DFT results

PBEsol predicts that Ga2Te3(11-20) surface in #166 (8.1 Å thick) has a mean nearest-neighbour distance of 2.621 Å, a z_max − z_min of the slab's atomic positions of 9.283 Å and a minimum distance between any two atoms of 2.574 Å.
PBEsol gives La2GaAl2As(010) surface in #44 (4.3 Å thick) a mean nearest-neighbour distance of 2.677 Å, a z_max − z_min of the slab's atomic positions of 2.679 Å and a minimum distance between any two atoms of 2.467 Å.
PBE gives GeSiO4(010) surface in #9 (8.9 Å thick) a mean nearest-neighbour distance of 1.659 Å, a z_max − z_min of the slab's atomic positions of 6.949 Å and a minimum distance between any two atoms of 1.609 Å.
PBEsol predicts that HfTi2NbN4(010) surface in #12 (4.6 Å thick) has a mean nearest-neighbour distance of 2.076 Å, a z_max − z_min of the slab's atomic positions of 2.997 Å and a minimum distance between any two atoms of 1.994 Å.